Calculated properties

Sc6C2O2N (space group C2/m, No. 12)
functional: GGA-PBEsol
electron-phonon resistivity at 300 K: 19.4 μΩ-cm

Cu2ZnGaSi2P3S3 (space group P2), (11-1) surface
functional: r2SCAN+rVV10
remark: may be polar
surface energy: 1.02 J/m^2

MnBe3 (space group Pm-3m, No. 221)
functional: GGA-PBEsol
B_0: 161 GPa

LiTa4C4 (space group I4/m, No. 87)
functional: isotropic Eliashberg theory in r2SCAN
T_c obtained from the isotropic Eliashberg equations with the r²SCAN functional: 1.0 K

Cs5GeSb2As (space group Pnma, No. 62), temperature: 300
functional: Boltzmann equation in r2SCAN
direction-averaged lattice contribution to the thermal conductivity at 300 K from Boltzmann transport theory at the r2SCAN level: 0.19 W/(m K)
worst-direction phonon thermal conductivity k_ph at 300 K (Boltzmann transport, r2SCAN): 0.15 W/(m K)
κ_ph anisotropy ratio (max/min, 300 K, r2SCAN-BTE): 1.66
mode-averaged phonon linewidth normalized by frequency at 300 K with the r2SCAN meta-GGA: 7.8 %
proportion of the phonon thermal conductivity due to interband tunnelling at 300 K in r2SCAN: 58 %

CoPtSi (space group Pnma, No. 62)
functional: a learned potential, on a structure that the potential relaxed and DFT didn't
V_MLIP (MLIP-relaxed geometry, not DFT-relaxed): 12.31 Å3/atom
formation energy from a machine-learning potential on its own relaxed structure without DFT relaxation: -0.509 eV per atom
MLIP energy above competing phases (MLIP-relaxed structure, no DFT relaxation): 28 meV atom⁻¹

CdZn2Sb3 (space group Pnnm)
functional: HSE
computed minimum direct band gap: 0.37 eV

PtS (space group P42/m, No. 84)
functional: HSE
computed energy band gap: 1.28 eV
experiment: PtS (tetragonal, B17, P42/mmc): optical gap = 0.8 eV (polycrystal)

Ga7Te10 (space group R32, No. 155)
functional: HSE
computed minimum direct band gap: 1.62 eV

HgGa2P3H3Te (space group Cmc21, No. 36)
functional: HSEsol, of the electrons alone, at long wavelengths
optical birefringence: 0.040
optical refractive index: 2.683

HfZrO (space group Cmmm, No. 65)
functional: Meep, on r2SCAN
wire grid polarizer contrast ratio at 365 nm: 29.0 dB
pass-axis transmittance of the wire grid at 365 nm: 65 %

Ir6Ga2B (space group I4/m)
functional: r2SCAN+rVV10
total magnetic moment per atom: 0.00 μB/atom

FeCoBe2 (space group I4/mmm, No. 139)
functional: r²SCAN
highest magnetic moment on any atom: 2.62 μ_B
magnetization: 0.00 T
magnitude of the spin polarization at the Fermi level: 0.00 %

PbSnS2 (space group Pmc21, No. 26)
functional: r2SCAN+rVV10
G-modulus: 22 GPa
tensile modulus: 54 GPa

LiTiPtGa (space group F-43m, No. 216), start: r²SCAN
functional: GW (G₀W₀@r2SCAN)
computed energy band gap: 1.40 eV

YbRuSi3 (space group I4mm)
functional: r²SCAN
total magnetic moment per atom: 0.00 μB/atom